Calculated properties

V4Mo3 in R-3m by DFT-r2SCAN => atomic volume 14.2 Å^3/atom
NbW3S2Se6 in Imm2, neutral Se antisite on the W site (next to 4 S and 2 Se), 24-atom host supercell by M11-L => electronic density of states near the Fermi level (within about 0.4 eV) 0.174 states/eV per atom
Bi3SbTe6(010) in P21/m, t_film = 4.3 Å by HISS => calculated lowest direct bandgap 1.847 eV
Hf6Re2WPt3 in Cmmm by SCAN => electronic density of states near the Fermi level (within about 0.4 eV) 0.481 states/eV per atom
IrPtSn4 in P4/mmm, (101) surface, 7.4 Å film by SCAN+rVV10 => electronic density of states near the Fermi level (within about 0.2 eV) 0.324 states/eV per atom
CdSn2O2Br2 in C2/m, two-dimensional crystal, 2 ML by DFT-HSE06 => electron affinity (EA) 3.34 eV
GaAl4AsSb4 in Imm2 by PET-OMat-S (machine-learned potential) => lowest zone-center optical phonon frequency (negative if imaginary) 51.94 1/cm
LaPd5Ag2 in C2/m, Li substitutional on Pd (next to 4 Ag, 2 La and 6 Pd), 1 in every 20 substituted by DFT-PBEsol => electronic density of states near the Fermi level (within about 0.4 eV) 0.293 states/eV per atom
V12AuGa3 in Pmmm, neutral Au antisite on the Ga site (site 1 of 2), 32-site supercell, all Δμ = 0 relative to the elemental phases by r2SCAN+SOC (remark: doubtful: it includes the strain energy of another functional's geometry) => formation energy 0.19 eV
Ti2Co3Ge in P63/mmc, Al substitutional on Ge, 1 in every 6 substituted by SevenNet-l3i5 (machine-learned potential) => substitution energy 0.12 eV
CaAgRhH6 in F-43m by DFT-HSE06 => calculated widest DOS gap near the Fermi level E_F 3.393 eV, calculated gap between the highest occupied and lowest unoccupied levels 3.393 eV
HfTiZr8In2 in C2/m by DFT-r2SCAN => heat of formation -0.14 eV per atom